DFT results

## KVF3 in Pm-3m, same cell size and shape as KMgF3
WC results
largest spin moment on one atom: 2.260 μB

## ZrCoSb in F-43m, same cell size and shape as TiCoSb
DFT-PBEsol results
largest spin moment on one atom: 0.000 μB

## Ba2LaIrO6 in R-3
DFT-PBEsol results
remark: doubtful
largest spin moment on one atom: 1.126 μB

## CoTe in P63/mmc, on the lattice of RhTe
DFT-PBEsol results
remark: doubtful
largest spin moment on one atom: 0.000 μB
Drude plasma energy (mean over directions): 4.218 eV
Drude plasma energy (in the basal plane): 4.009 eV
Drude plasma energy (along c): 4.608 eV
resistivity times mean free path, ρλ (in the basal plane): 11.45 10⁻¹⁶ Ω m²
resistivity times mean free path, ρλ (along c): 9.035 10⁻¹⁶ Ω m²

## Ru3Mo in P4/mmm, same cell size and shape as W3Mo
DFT-PBEsol results
largest spin moment on one atom: 0.000 μB
Drude plasma energy (mean over directions): 5.461 eV
Drude plasma energy (in the basal plane): 5.147 eV
Drude plasma energy (along c): 6.041 eV
resistivity times mean free path, ρλ (mean over directions): 5.949 10⁻¹⁶ Ω m²
resistivity times mean free path, ρλ (in the basal plane): 7.036 10⁻¹⁶ Ω m²

## CsVBr3 in P63/mmc, on the lattice of CsCdBr3
DFT (LDA) results
largest spin moment on one atom: 3.100 μB
experiment: unstrained CsVBr3 (CsNiCl3 type, P63/mmc): ordered moment = 1.8 μB (for V, extrapolated to 0 K, neutron diffraction)

## L12 Ni3Ge in Pm-3m, on the lattice of Ni3Si
DFT (LDA) results
largest spin moment on one atom: 0.000 μB

## VFeSb in F-43m, same cell size and shape as NbFeSb
WC results
largest spin moment on one atom: 0.000 μB

## HfNiGe in F-43m, same cell size and shape as HfNiSn
DFT (LDA) results
largest spin moment on one atom: 0.000 μB